OH-terminated α-cristobalite SiO2(101) with 4.9 single Si-OH groups per nm², band of the Si-O stretch of OH bonded to Si (mixed with the motion of the slab's own bonds; bend of OH bonded to Si; 5 modes per cell) at the reacting site before the step O-Ru(C5H5)* + HCOOH → O-Ru(O2CH)* + CpH (earlier: RuCp2 binds at O-H and loses Cp as CpH), A_cell = 1.6 nm²
functional: rev-vdW-DF2
remark: such values missed their lab check in r2SCAN+rVV10
intensity-weighted mean harmonic frequency: 890 cm⁻¹